Computed values

Within LAK on r2SCAN geometries, an O atom (bonded to 3 In and 1 Zn; 3.45 Å from the defect) at interstitial H (charge +1; as a hydroxyl; nearest metals Zn at 2.4 Å, In at 2.5 Å, Ga at 2.6 Å, Ga at 2.9 Å and In at 2.9 Å) in non-crystalline In–Ga–Zn oxide with [In]:[Ga]:[Zn] = 3:1:2 (remark: such values missed their lab check; a learned potential made the glass; includes a lasting rearrangement of the glass) is found to have a quadrupole coupling C_Q of ¹⁷O of -2.35 MHz.

Within PBEsol ΔSCF on r2SCAN+rVV10 geometries, a C atom (in C2H6N; bonded to 3 H and N) of reacted Sn(NMe2)4 (split into C6H18N3Sn (on Al and Ru) and C2H6N (on Al and Ru)) on bare RuAl(110) (coverage 1.00 per nm²) (remark: not checked against measurements; other products may be lower) is found to have a core-level C 1s binding-energy shift (relative to C bonded to 3 H and N in gaseous Sn(NMe2)4, after adding the adsorbate-free surface's work function) of -1.06 eV.

The band of the Hf-Cl stretch of Cl bonded to Hf (the higher in wavenumber of 2 such; one mode per cell) at the reacting site after the step O-HfCl3* + N2H4 → O-HfCl2(NHNH2)* + HCl (earlier: HfCl4 binds at O-H and loses Cl as HCl) on α-cristobalite SiO₂(101) slab bearing 4.9 single silanols (≡Si-OH) per square nanometer of surface (1.6 nm² supercell) was studied in rev-vdW-DF2 (remark: such values missed their lab check in r2SCAN+rVV10; the product may have lower forms; less sure, as it couples to atoms that were held), where its harmonic wavenumber equals 353 cm-1.

Within PBEsol, Co_Si-V_Si pair in cubic CoSi₂ (space group Fm3̄m) (remark: not checked against measurements; its lowest form is 2 × Si vacancy plus Co interstitial) is found to have a binding energy (positive if they attract) (2 × Si vacancy and Co interstitial) of 0.86 eV.

An ordered monolayer of the alkyne C14H26 (Si-H* + R-C≡CH → Si-CH=CHR*, R = dodecyl) on Si(111) with every atop Si site capped by one H atom (3.13 molecules/nm², 2 per cell) was studied in rev-vdW-DF2, where its number of gauche bonds in the tails equals 0 per cell, its mean number of bonds to the surface equals 1 per molecule and its mean bond length from the molecule's C to the surface's Si equals 1.87 Å.

the gas-phase protolysis Ga(CH3)3 + HCl → Ga(CH3)2Cl + CH4 was studied in transition-state theory with Eckart tunneling on PW6B95-D3(BJ)//ωB97X-D3(BJ) (remark: the same calculation in ωB97M-V missed its lab check on rates), where its log10 of the rate constant in cm³ molecule⁻¹ s⁻¹ (100 °C, high-pressure limit) equals -15.4, its log10 of the rate constant in cm³ molecule⁻¹ s⁻¹ (200 °C, high-pressure limit) equals -14.8, its log10 of the rate constant in cm³ molecule⁻¹ s⁻¹ (300 °C, high-pressure limit) equals -14.5 and its log10 of the rate constant in cm³ molecule⁻¹ s⁻¹ (400 °C, high-pressure limit) equals -14.2.

P at the Σ3 (111)[1-10] symmetric tilt grain boundary in bcc W (interstitial, 2.87 solute atoms per nm²) was studied in r²SCAN, where its shortest P-W distance equals 2.29 Å, its Bader charge of the P solute equals -1.08 e and its expansion normal to the boundary, relative to the clean one equals 0.23 Å.

An O atom (bonded to 3 In; to 3 In and 1 Zn without the defect; 3.77 Å from the defect) at an O vacancy (charge +2; the missing O was bonded to 1 In, 1 Ga and 2 Zn; nearest metals Zn at 2.2 Å, In at 2.5 Å, Ga at 2.7 Å, Zn at 3.0 Å and In at 3.5 Å) in amorphous InGaZnO4 (cooled at 3 K/ps) was studied in r²SCAN (remark: such values missed their lab check; a learned potential made the glass; includes a lasting rearrangement of the glass), where its quadrupole coupling C_Q of ¹⁷O equals 5.46 MHz and its field-gradient asymmetry η equals 0.32.

An Ir atom (in C10H14IrO4; bonded to 3 O, and to 3 O of the surface) of the adsorbed product of the step O-H* + Ir(acac)3 → O-Ir(acac)2* + Hacac on hydroxylated α-Al₂O₃ (0001) facet with bridge-bonded OH at a surface concentration of 15.3/nm² (areal coverage of 0.73 per square nanometer) was studied in HSE06 ΔSCF on r2SCAN+rVV10 geometries (remark: not checked against measurements; the product may have lower forms; less sure for a transition metal in a compound), where its core-level Ir 4f7/2 binding-energy shift (relative to Ir bonded to 6 O in gaseous Ir(acac)3) equals -0.68 eV.

the gas-phase dissociative ionization e⁻ + CrH → Cr + H⁺ + 2 e⁻ was studied in ωB97M-V//ωB97X-D3(BJ) (remark: not checked against measurements), where its thermochemical threshold energy at 0 K equals 15.71 eV.

the bromine adatom layer on (010)-oriented ScSi with Sc/Si surface termination (axes chosen so that c < a < b) (1.16 nm² surface supercell) was studied in optB88-vdW//rev-vdW-DF2 (remark: not checked against measurements; the program warned about an electronic state), where its mean formation energy per adsorbate (0.9 per nm², against Br2(g)) equals -3.20 eV, its mean formation energy per adsorbate (2.6 per nm², against Br2(g)) equals -3.14 eV, its mean formation energy per adsorbate (3.4 per nm², against Br2(g)) equals -3.13 eV, its mean formation energy per adsorbate (5.2 per nm², against Br2(g)) equals -2.98 eV, its mean formation energy per adsorbate (6.0 per nm², against Br2(g)) equals -2.90 eV and its mean formation energy per adsorbate (6.9 per nm², against Br2(g)) equals -2.84 eV.

Within HSE06, a Fe-on-Si substitution (FeSi) in β-Si₃N₄ (-2 charge state with 4 unpaired e⁻) (remark: its small supercell probably lowers the symmetry) is found to have a distance from Fe to N (the 3 nearest N) of 1.94 Å, a stretching force constant between Fe and N (the 3 nearest N) of 10.1 eV/Å², a distance from Fe to N (the 4th nearest N) of 1.97 Å and a stretching force constant between Fe and N (the 4th nearest N) of 8.7 eV/Å².

the gas-phase reaction ZnPh2 → ZnPh + Ph was studied in a collision-limit estimate on r2SCAN-D4//PBE0-D3(BJ) (remark: not checked against measurements), where its log10 of an upper bound on the high-pressure rate constant in s⁻¹ (200 °C) equals -15.9, its log10 of an upper bound on the high-pressure rate constant in s⁻¹ (300 °C) equals -9.6 and its log10 of an upper bound on the high-pressure rate constant in s⁻¹ (400 °C) equals -5.2.

cyclo[CH(SiCl)CHCHCHCH]* → C5H5* + SiCl* on the Si-terminated PtSi(011) surface (b < a < c) was studied in rev-vdW-DF2 (remark: not checked against measurements), where its reaction energy (each species adsorbed separately) equals 0.37 eV.

Within rev-vdW-DF2//r2SCAN+rVV10, the reaction O-H* + HfCp2Cl2 → O-Hf(C5H5)2Cl* + HCl (HfCp2Cl2 = dichlorobis(cyclopentadienyl)hafnium) on amorphous MoO₃, OH coverage 4.1 nm⁻² (native MoOx model) (1.46 nm² surface unit cell) (remark: not checked against measurements; one patch of a glass that a learned potential made) is found to have a reaction energy (from the separated reactants to the separated products) of -0.55 eV.

Within optB88-vdW//rev-vdW-DF2, the reaction Ru(chd)* → Ru* + chd* on Ru(0001) precovered with 1.9 C6H6 per nm² (1.59 nm² cell, chd: 1,3-cyclohexadiene) (remark: this method puts whole depositions too far uphill) is found to have a reaction energy (each species adsorbed separately) of 0.58 eV.